DFT results

Calculations on Cd substituting for In (Cd_In) (site 2 of 3) in In₄La₂MgZn₃ in C222, no. 21 (1 in 12) with DFT-PBEsol yield a substitution energy of 0.2 eV.